crystal; space group; functional; remark; result
CrBe2RbF8; R-3, no. 148; hybrid DFT (HSE06); -; calculated Eg (direct) 6.05 eV
Rb3CePm2S6; C2/m; hybrid DFT (HSE06); 4f levels left out; calculated Eg (direct) 2.89 eV
C14H32B2CoO18; P-1, no. 2; hybrid DFT (HSE06); -; calculated Eg (direct) 3.93 eV
C6H6N2O3; P-1; hybrid DFT (HSE06); -; "calculated Eg (direct) 4.46 eV; calculated fundamental gap including spin–orbit effects 4.40 eV"
PbPdBr6; C2/c; hybrid DFT (HSE06); -; "calculated Eg (direct) 1.70 eV; calculated fundamental gap including spin–orbit effects 1.56 eV; calculated minimum direct band gap with spin-orbit coupling 1.56 eV"
C6H8ClN3O5; P-1, no. 2; hybrid DFT (HSE06); -; "calculated Eg (direct) 4.27 eV; calculated fundamental gap including spin–orbit effects 4.17 eV"
Rb2PaU3O12; R-3m; hybrid DFT (HSE06); -; calculated Eg (direct) 1.82 eV
Ba3B6O13H2; Pc, no. 7; DFT (r2SCAN); -; calculated Eg (direct) 5.46 eV
Cs2RbNp3O12; R-3m; hybrid DFT (HSE06); -; "calculated Eg (direct) 2.76 eV; calculated fundamental gap including spin–orbit effects 2.32 eV; calculated minimum direct band gap with spin-orbit coupling 2.32 eV"
KIn2Sn2Cl7; Imm2; hybrid DFT (HSE06); -; "calculated Eg (direct) 2.45 eV; calculated fundamental gap including spin–orbit effects 2.28 eV; calculated minimum direct band gap with spin-orbit coupling 2.28 eV"
YFrSe2; R-3m, no. 166; hybrid DFT (HSE06); -; "calculated Eg (direct) 3.00 eV; calculated fundamental gap including spin–orbit effects 2.46 eV; calculated minimum direct band gap with spin-orbit coupling 2.84 eV"
V2PaCaO8; I-4m2, no. 119; hybrid DFT (HSE06); -; calculated Eg (direct) 1.54 eV